tetragonal Ni₂AlSi in #123 | DFT (r2SCAN) | reflectance (λ = 450 nm): 52 % | reflectance (λ = 550 nm): 52 % | reflectance (λ = 633 nm): 52 % | reflectance (λ = 650 nm): 52 %
monoclinic hafnium(IV) fluoride in #14 | DFT (r2SCAN) | elastic constant C44: 47.0 GPa | elastic constant C55: 34.9 GPa | elastic constant C66: 104 GPa | elastic constant C15: -11.7 GPa | elastic constant C25: -4.9 GPa | elastic constant C35: -40.4 GPa
orthorhombic Rh₃PtGe₂ in #26 | DFT (r2SCAN) | Rh 4d partial density of states at the Fermi level per eV per Rh atom: 0.99 | Pt 5d partial density of states at the Fermi level per eV per Pt atom: 0.49 | Ge 4s partial density of states at the Fermi level per eV per Ge atom: 0.039 | Ge 4p partial density of states at the Fermi level per eV per Ge atom: 0.18
C8H5FeNO2S in P21/m | r2SCAN+rVV10 | number of electrons in occupied 2p states per N atom: 3.8 | occupied N 2p band centre relative to the VBM: -4.24 eV | number of electrons in occupied 1s states per H atom: 0.7 | occupied H 1s band centre relative to the VBM: -6.98 eV | number of electrons in occupied 3d states per Fe atom: 6.7 | occupied Fe 3d band centre relative to the VBM: -2.34 eV
trigonal NiAgAs₂ in #164 | DFT (r2SCAN) (remark: metallic, and in good metals electrons carry most of the heat) | Pugh's ratio B/G: 5.24 | vl: 4.10 km/s | S-wave velocity VS: 1.60 km/s | average elastic wave velocity vm: 1.81 km/s | Debye temperature θD: 209 K | amorphous limit of the lattice thermal conductivity: 0.61 W/m-K
tetragonal SrWMnP₂ in #119 | DFT (r2SCAN) | DOS at EF with SOC: 0.55 per eV per atom
cubic Fe₂TaIn in #225 | DFT (r2SCAN) | ⟨q_Bader⟩(Fe): -0.34 e | ⟨q_Bader⟩(Ta): 0.71 e | ⟨q_Bader⟩(In): -0.03 e
rhombohedral CuAlF₆ in #148 | r2SCAN shifted to the HSE06 gap | absorption threshold for vertical transitions at α = 1 μm⁻¹: 3.88 eV | theoretical E_onset − Eg: 0.06 eV | absorption threshold for vertical transitions at α = 10 μm⁻¹: 4.02 eV | optical absorption coefficient for vertical transitions at a wavelength of 589 nm: 0.00 per μm | ideal solar cell efficiency for a 0.5 μm thick absorber with direct absorption only: 0.1 %